Computed values

formula	symmetry	case	method	remark	result
rock salt tantalum carbide	-	cadmium substituting for tantalum, sublattice concentration 1/27	GGA-PBEsol	-	near-Fermi-level density of states (DOS, window half-width ≈ 0.4 eV) 0.286 states/eV per atom
Ir8Fe3	-	(100) thin film, roughly 8 Å in thickness, corresponding to a {510} face of the cubic parent	HSEsol	-	theoretical band gap 0.0 eV
rhombohedral SnCr2ZnO6	R3, rhombohedral	-	r²SCAN	-	largest on-site spin moment 2.596 μB
orthorhombic Al2Ni2CoTi	Cmmm, orthorhombic	-	PET-OMat-S (machine-learned potential)	-	bulk modulus B_0 156 GPa
trigonal Hf4Se7Te	P3m1, trigonal	-	optB88-vdW	doubtful: it includes the strain energy of another functional's geometry	E_form -1.3 eV/atom
monoclinic Y4PSe2S	P2/m, monoclinic	chlorine substituting for sulfur, sublattice concentration 1/4	LDA	-	near-Fermi-level density of states (DOS, window half-width ≈ 0.4 eV) 0.398 states/eV per atom
TiAuAl	P-6m2	-	MS-B86bl	-	near-Fermi-level density of states (DOS, window half-width ≈ 0.2 eV) 0.734 states/eV per atom; mean carrier speed at the Fermi energy 3.347 10⁵ m/s
tetragonal RhPdSrGe2	P4/nmm, tetragonal	neutral antisite germanium on the palladium sublattice, 30-site supercell, all Δμ = 0 relative to the elemental phases	PET-OMat-S (machine-learned potential)	-	E_f 0.8 eV
orthorhombic MoTa3(010) slab	Immm, orthorhombic	6.9 Å thick layer	TASK	-	work function Φ 4.5 eV
LaSnO	P4/nmm	-	TM	-	volume 23 Å³/atom
Ti6AlInO2	Amm2	-	r²SCAN	-	average bond length from Al to its 11 closest atoms 2.832 Å
rhombohedral CrCsSe2	R-3m, rhombohedral	chlorine substituting for selenium, sublattice concentration 1/14	HSE	doubtful: it includes the strain energy of another functional's geometry	substitutional energy -0.1 eV